Computed values

| compound | symmetry | system | functional | remark | result |
|---|---|---|---|---|---|
| Sc3Pt7Si4 | P-1 | neutral Pt vacancy (next to 5 Pt, 4 Sc and 3 Si), 28-atom cell | hybrid DFT (HSE06) | - | density of states within about 0.4 eV of the Fermi energy 0.322 states/eV per atom |
| ZnCuHf4 | P4/mcc | neutral Cu-site vacancy, periodic cell with 24 atoms | hybrid DFT (HSE06) | - | density of states within about 0.4 eV of the Fermi energy 0.767 states/eV per atom |
| CuSrSb | P63/mmc | Lu substitutional on Sr, Lu doping level: 25% | DFT (r2SCAN) | - | density of states within about 0.4 eV of the Fermi energy 0.320 states/eV per atom |
| WZnF6 | R-3 | Nb substitutional on W, 1/4 substitution | DFT (r2SCAN) | - | density of states within about 0.4 eV of the Fermi energy 0.995 states/eV per atom |
| InHfMg2 | P4/mmm | - | DFT (PBEsol) | - | density of states within about 0.4 eV of the Fermi energy 0.448 states/eV per atom |
| Al4Co2TaTi | P4mm | Zr substitutional on Ta, 1/4 substitution | rev-vdW-DF2 | - | density of states within about 0.4 eV of the Fermi energy 0.713 states/eV per atom |
| V2TaMoS8 | P-6m2 | I substituting for S (site 4 of 4), 1 in 24 | r2SCAN-L | - | density of states within about 0.4 eV of the Fermi energy 0.350 states/eV per atom; spin polarization near EF -31.73 %; total magnetic moment per cell 6.438 μ_B; maximum atom-resolved spin moment 0.997 μ_B |
| Hf6PdAs2 | P31m | Zr substituting for Hf (4-fold site), 1 in 18 | hybrid DFT (HSE06) | - | density of states within about 0.4 eV of the Fermi energy 0.443 states/eV per atom |
| Ti5V8 | R-3m | - | DFT (PBEsol) | - | density of states within about 0.4 eV of the Fermi energy 1.634 states/eV per atom |
| AlTaTi6C4 | P-6m2 | neutral Ti-site vacancy (site 3 of 3), periodic cell with 48 atoms | hybrid DFT (HSE06) | - | density of states within about 0.4 eV of the Fermi energy 0.365 states/eV per atom |
| In2CaGe2 | P-3m1 | - | AM05 | - | density of states within about 0.4 eV of the Fermi energy 0.163 states/eV per atom |
| SnIn3Pd12 | P4/mmm | Zn substitutional on In (site 1 of 2), 1/6 substitution | SG4 | - | density of states within about 0.4 eV of the Fermi energy 0.744 states/eV per atom |
| Nb7TaAs2P6 | Cm | neutral As-site vacancy (next to 6 Nb), periodic cell with 32 atoms | DFT (r2SCAN) | - | density of states within about 0.4 eV of the Fermi energy 0.338 states/eV per atom |
| InCoTi2 | P-1 | - | DFT (r2SCAN) | - | density of states within about 0.4 eV of the Fermi energy 0.799 states/eV per atom |
| Zn3La2Ca | P4/mmm | Ag substitutional on Zn (next to 4 Ca and 4 La), 1/12 substitution | TASK | - | density of states within about 0.4 eV of the Fermi energy 0.666 states/eV per atom |
| BiIn4Sb3 | I4mm | - | hybrid DFT (HSE06) | - | density of states within about 0.4 eV of the Fermi energy 0.274 states/eV per atom |
| β-zirconium monosilicide | Cmcm | - | hybrid DFT (HSE06) | - | density of states within about 0.4 eV of the Fermi energy 0.261 states/eV per atom |
| TaSn3SSe7 | Pm | Bi substituting for Se (site 7 of 7), 7.14% Bi | r2SCAN+D3(BJ) | - | density of states within about 0.4 eV of the Fermi energy 0.190 states/eV per atom |
| W2Ta3 | I4/mmm | Re substitutional on W, 1/10 substitution | HSE12s | - | density of states within about 0.4 eV of the Fermi energy 0.742 states/eV per atom |
| La4AsTe7 | P-4m2 | - | DFT-LDA | doubtful | density of states within about 0.4 eV of the Fermi energy 0.229 states/eV per atom |
| CoRuSrAs2 | I-4m2 | - | r2SCAN+SOC | - | density of states within about 0.4 eV of the Fermi energy 0.415 states/eV per atom |
| AlB2-type tantalum diboride | - | Y substitutional on Ta, Y doping level: 4.17% | hybrid DFT (HSE06) | doubtful: the k-mesh, or the interpolation on it, may be too coarse | density of states within about 0.4 eV of the Fermi energy 0.251 states/eV per atom |
| AuInSr2N2 | P4mm | - | DFT (PBEsol) | - | density of states within about 0.4 eV of the Fermi energy 0.698 states/eV per atom; formation energy referenced to the P4/nmm phases of SrInN and SrAuN -59.14 meV atom⁻¹ |
| Ti3Nb3C2 | Pmm2 | - | hybrid DFT (HSE06) | - | density of states within about 0.4 eV of the Fermi energy 0.463 states/eV per atom |